Computed values

Crystal	Method	Remark	Result
Ta(110) on Sr-ended SrHfO3(101) (orthorhombic perovskite structure)	r2SCAN+rVV10	this method failed a lab check: a work of adhesion's change between two substrates	work of separation W_sep 1.42 J/m^2; work of adhesion Wad (at most 2γ_metal) 1.42 J/m^2; Young–Dupré contact angle 120 degrees
junction between GaP0.0625As0.9375 and Ga0.5625Al0.4375As, coherently strained to (001)-oriented GaAs	HSE06 + SOC	-	barrier height for electrons going from GaP0.0625As0.9375 to Ga0.5625Al0.4375As 0.331 eV; barrier height for holes going from GaP0.0625As0.9375 to Ga0.5625Al0.4375As 0.230 eV; calculated band gap of GaP0.0625As0.9375 1.354 eV; calculated band gap of Ga0.5625Al0.4375As 1.916 eV
CdZnTe2(110) contacted by Al	r2SCAN with HSE06 band edges	this method failed a lab check: a barrier's change between two contacts on one III–V crystal; this method failed a lab check: a barrier's change between two nitrides or other such compounds on Si or Ge	n-type Schottky barrier 0.64 eV; p-type Schottky barrier 0.84 eV
junction between AgTaO3 and NaTaO3, coherently strained to (001)-oriented AgTaO3	a dielectric-dependent hybrid + SOC	this method failed a lab check: barrier for electrons	barrier height for electrons going from AgTaO3 to NaTaO3 0.210 eV
P42/mnm RuO2(100) on Pnnm InS(100)	r2SCAN+rVV10	-	minimum distance across the interface d_min 2.04 Å; interface dipole (ID) 0.03 eV
cubic CrN(100) with a monoclinic NdS2(100) overlayer	r2SCAN+rVV10 with HSE06 band edges	4f levels left out	barrier height for holes going from NdS2 to CrN -0.74 eV; barrier height for electrons going from CrN to NdS2 -1.34 eV
A-Nd2O3(0001) with a hexagonal BN(0001) overlayer	r2SCAN+rVV10 with HSE06 band edges	4f levels left out	barrier height for holes going from BN to Nd2O3 -0.14 eV; barrier height for electrons going from Nd2O3 to BN 0.11 eV
AlPb on amorphous ZrO2	r2SCAN with HSE06 band edges	a learned potential made the glass; doubtful	p-type Schottky barrier 4.169 eV
Pt(111) coating on Ti-terminated Ti2AlN(0001)	r2SCAN+rVV10	-	interlayer distance at the interface 2.18 Å
rhombohedral CaCN2(01-12) on cubic PbTe(110)	r2SCAN+rVV10	-	work of separation W_sep 0.42 J/m^2; minimum distance across the interface d_min 2.60 Å; interface dipole (ID) -0.58 eV
GaN/P0.8Y0.2O2.3 interface	r2SCAN with hybrid band edges	a learned potential made the glass	barrier height for holes going from GaN to P0.8Y0.2O2.3 1.594 eV
Be on AlGaAs2(001)	r²SCAN	-	specific interface energy γi 1.61 J/m^2